First-principles data

ordered Nb0.5Ta0.5W (P4mm) by PET-OMat-S (machine-learned potential) → elastic constant C44 65.25 GPa, Hill-averaged Poisson ratio 0.360, longitudinal sound speed in the polycrystalline material 4.548 km/s, isotropic aggregate VS 2.128 km/s, elastic Debye temperature θD 276.8 K
ordered In0.5Ga0.5As (P-4m2), constrained to the InGaSb2 lattice by r²SCAN → elastic constant C44 26.81 GPa, Hill-averaged Poisson ratio 0.005, longitudinal sound speed in the polycrystalline material 3.379 km/s, isotropic aggregate VS 2.383 km/s, elastic Debye temperature θD 242.4 K
elemental manganese (Mn) (Fm-3m) by GGA-PBE → elastic constant C44 178.2 GPa
intermetallic AgCuAl3 (P3m1) by PET-OMat-S (machine-learned potential) → elastic constant C44 20.85 GPa, Hill-averaged Poisson ratio 0.391, longitudinal sound speed in the polycrystalline material 4.785 km/s, isotropic aggregate VS 2.024 km/s, elastic Debye temperature θD 267.3 K